Computed values

compound & symmetry & system & theory & lowest optical phonon at the zone centre (negative if imaginary) [cm⁻¹] \\
\hline
HfSSe & P3m1, #156 & uniaxially strained by +1.5% along [1-100] & PET-OMAD-S+D3(BJ) (machine-learned potential) & 113.1 \\